## amorphous MgSiO<sub>3</sub> network, reaction Si-O + H2O → Si-OH + H-O of one molecule with one Si-O bond, at one 1.55 Å bond picked for a low transition state, with the attacked Si bonded to 4 O, and the leaving O to 1 Si and 1 Mg at an angle of 151° to the bond
r2SCAN+rVV10 results
remark: a learned potential made the glass; other bonds change too
zero-point correction to the energy of the molecule beside the bond before it reacts (relative to the free gas and the empty glass): 0.12 eV

## amorphous Hf2Si2O5N2, reaction Si-N + H2O → Si-OH + H-N of one molecule with one Si-N bond, at one 1.69 Å bond picked as typical, with the attacked Si bonded to 2 O and 2 N, and the leaving N to 3 Si at angles of 120° and 151° to the bond
r2SCAN+rVV10 results
remark: a learned potential made the glass; other bonds change too
zero-point correction to the energy of the molecule beside the bond before it reacts (relative to the free gas and the empty glass): 0.09 eV

## amorphous Si<sub>28</sub>B<sub>24</sub>N<sub>54</sub>C<sub>8</sub>H<sub>10</sub> cell representing SiBCN with 8 at.% H, reaction B-N + H2O → B-OH + H-N of one molecule with one B-N bond, at one 1.43 Å bond picked as typical, with the attacked B bonded to 3 N, and the leaving N to 3 B at angles of 111° and 123° to the bond
r2SCAN+rVV10 results
remark: the glass is a bond-switching model; this glass's gap and easiest reactions may be those of defects
zero-point correction to the energy of the molecule beside the bond before it reacts (relative to the free gas and the empty glass): 0.07 eV

## amorphous Ta2O5, reaction Ta-O + H2O → Ta-OH + H-O of one molecule with one Ta-O bond, at one 1.92 Å bond picked for a low product, with the attacked Ta bonded to 6 O, and the leaving O to 2 Ta at an angle of 143° to the bond
r2SCAN+rVV10 results
remark: a learned potential made the glass; other bonds change too
zero-point correction to the energy of the molecule beside the bond before it reacts (relative to the free gas and the empty glass): 0.13 eV